Computed values

compound	symmetry	case	functional	remark	cleavage energy [J/m²]
AlOF	Pmmn	nanosheet, 3 monolayers	PBE+D3(BJ)	-	0.3
BN	P-6m2	nanosheet, 4 monolayers	non-SCC DFTB+LJ (tight binding)	doubtful: it includes the strain energy of another functional's geometry	0.6